First-principles data

| compound | system | functional | remark | electron kinetic energy at the ionisation cross-section peak (E_peak) [eV] |
|---|---|---|---|---|
| gaseous GeMe2I | name: iododimethylgermanium | binary-encounter-Bethe (BEB) theory on G0W0 levels//ωB97X-D3(BJ) | not checked against measurements | 59 |
| gaseous AlH2(OSiH3) | name: dihydrido(siloxo)aluminium | binary-encounter-Bethe (BEB) theory on G0W0 levels//ωB97X-D3(BJ) | not checked against measurements | 68 |
| gaseous In(OMe)2 | name: dimethoxoindium | binary-encounter-Bethe (BEB) theory on G0W0 levels//ωB97X-D3(BJ) | not checked against measurements | 82 |
| gaseous Se2 | name: diselenium | binary-encounter-Bethe (BEB) theory on G0W0 levels//ωB97X-D3(BJ) | not checked against measurements | 54 |
| gaseous SnMe3Cl | name: chlorotrimethyltin | binary-encounter-Bethe (BEB) theory on G0W0 levels//ωB97X-D3(BJ) | not checked against measurements | 66 |
| gaseous SiCl3Br | name: bromotrichlorosilane | binary-encounter-Bethe (BEB) theory on G0W0 levels//ωB97X-D3(BJ) | not checked against measurements | 67 |
| gaseous Ga(OMe) | name: methoxogallium | binary-encounter-Bethe (BEB) theory on G0W0 levels//ωB97X-D3(BJ) | not checked against measurements | 79 |
| gaseous SbO2Cl | name: chlorodioxoantimony | binary-encounter-Bethe (BEB) theory on G0W0 levels//ωB97X-D3(BJ) | not checked against measurements | 79 |
| gaseous SiMeI3 | name: triiodo(methyl)silane | binary-encounter-Bethe (BEB) theory on G0W0 levels//ωB97X-D3(BJ) | not checked against measurements | 56 |
| gaseous B(NH2) | name: amidoboron | binary-encounter-Bethe (BEB) theory on G0W0 levels//ωB97X-D3(BJ) | not checked against measurements | 69 |
| gaseous Si(iPr)Cl2 | name: dichloro(isopropyl)silicon | binary-encounter-Bethe (BEB) theory on G0W0 levels//ωB97X-D3(BJ) | not checked against measurements | 68 |
| gaseous AlFI | name: fluoroiodoaluminium | binary-encounter-Bethe (BEB) theory on G0W0 levels//ωB97X-D3(BJ) | not checked against measurements | 60 |
| gaseous AsMe2(NHMe) | name: dimethyl(methylamino)arsine | binary-encounter-Bethe (BEB) theory on G0W0 levels//ωB97X-D3(BJ) | not checked against measurements | 68 |
| gaseous Al(NH2) | name: amidoaluminium | binary-encounter-Bethe (BEB) theory on G0W0 levels//ωB97X-D3(BJ) | not checked against measurements | 57 |
| gaseous SiFBrI2 | name: bromofluorodiiodosilane | binary-encounter-Bethe (BEB) theory on G0W0 levels//ωB97X-D3(BJ) | not checked against measurements | 62 |
| gaseous PH2(SMe) | name: (methanethiolato)phosphine | binary-encounter-Bethe (BEB) theory on G0W0 levels//ωB97X-D3(BJ) | not checked against measurements | 62 |
| gaseous Se(OiPr)2 | name: diisopropoxoselenium | binary-encounter-Bethe (BEB) theory on Hartree-Fock orbitals with an ωB97M-V threshold | not checked against measurements | 78 |
| gaseous ZnMe(O2CH) | name: (formato)(methyl)zinc | binary-encounter-Bethe (BEB) theory on G0W0 levels//ωB97X-D3(BJ) | not checked against measurements | 95 |